Calculated properties

optB88-vdW run on NaCl-type yttrium monoantimonide(110) surface, 6.5 Å film finished: electron work function = 3.80 eV